DFT results

According to PBEsol, a 2D slab of molybdenum disulphide has an in-plane ⟨Y2D⟩ of 133.8 N/m.
According to MACE-MPA-0+D3(BJ) (machine-learned potential), a 2D slab of tin dioxide has an in-plane ⟨Y2D⟩ of 111.9 N/m.
According to PET-OMAD-S (machine-learned potential), a 2D slab of Sc2SeTe2 has an in-plane ⟨Y2D⟩ of 69.54 N/m.
At the PBE level, a 2D slab of SnSSe shows an in-plane ⟨Y2D⟩ of 59.64 N/m.
At the PET-OMAD-S (machine-learned potential) level, a 2D slab of tin ditelluride shows an in-plane ⟨Y2D⟩ of 30.05 N/m.
According to WC, a 2D slab of boron antimonide has an in-plane ⟨Y2D⟩ of 89.35 N/m.
According to GFN1-xTB (tight binding), a 2D slab of ordered W0.5Mo0.5S2 has an in-plane ⟨Y2D⟩ of 95.42 N/m.
At the RPBE level, a 2D slab of tin diselenide shows an in-plane ⟨Y2D⟩ of 54.42 N/m.